We ran AM05 on Mo2C in #162 and found that its near-Fermi-level density of states (DOS, window half-width ≈ 0.4 eV) is 0.653 states/eV per atom.

We ran r2SCAN on a (001) slab of Y2FeC2 in #12 (t_film = 22.5 Å) and found that its magnetic moment is 0.23 μB/atom.

When a neutral oxygen-site vacancy in ZnInNO in #29 (32-atom host supercell, chemical potentials taken from the elemental phases) is calculated with PBEsol, the defect formation energy is 3.86 eV.

We ran r2SCAN+SOC on Li3Ag2Cu in #38 and found that its near-Fermi-level density of states (DOS, window half-width ≈ 0.4 eV) is 0.293 states/eV per atom.

When Sr2Ir4GeSb3 in #115 is calculated with r2SCAN, the unit cell dimension a is 4.442 Å and the cell parameter along the c axis is 10.74 Å.

When CsK3Te2Cl8I4 in #115 is calculated with WC, the volume per atom is 34.5 A^3/atom.

We ran HSEsol on V2Al3 in #83 and found that its near-Fermi-level density of states (DOS, window half-width ≈ 0.4 eV) is 0.432 states/eV per atom.

We ran HSE06 on a neutral cadmium-site vacancy (site 6 of 6) in Cd6S2Se3Te in #156 (48-atom supercell) (remark: doubtful) and found that its calculated largest energy gap near the Fermi level is 1.199 eV.